Computed values

monoclinic LiSnCl3 (lithium tin chloride) (Pm) | RS-DDH | calculated band gap: 5.13 eV
L12 Fe3Ga, under uniaxial strain of -1.5% in the [111] direction | PBEsol+DMFT | largest screened d-shell local moment in the paramagnetic phase: 1.627 Bohr magnetons | maximum instantaneous local moment of a d shell: 2.241 Bohr magnetons
orthorhombic intermetallic Ni3Au2AgBi2 (Amm2) | PET-OMat-S (machine-learned potential) | volume per atom: 18.4 Å³ per atom
rhombohedral SiCl3 (R-3), biaxially strained by -1.6% in the (0001) plane | rev-vdW-DF2 | strain energy: 1.613 meV/atom | mean in-plane stress σ_∥ (positive = tensile): -0.422 GPa
trigonal Hf2SnS2Se4 (P3m1), external pressure of 3 GPa | OFR2 | hole effective mass (harmonic mean over directions): 0.283 m₀
cubic Sr6In2O (strontium indium oxide) (Fm-3m) | MACE-MPA-0 (machine-learned potential) (remark: without LO-TO splitting) | ω_max(Γ): 201 1/cm
tetragonal W2FeB2 (tungsten iron boride) (P4/mbm), +1.5% strain along [001], no Poisson relaxation | PBEsol+DMFT | largest screened d-shell local moment in the paramagnetic phase: 1.393 Bohr magnetons | maximum instantaneous local moment of a d shell: 2.078 Bohr magnetons
tetragonal Sr2HfTiO6 (strontium hafnium titanium oxide) (P4/mmm) | HSE06 hybrid DFT | volume per atom: 12.9 Å³ per atom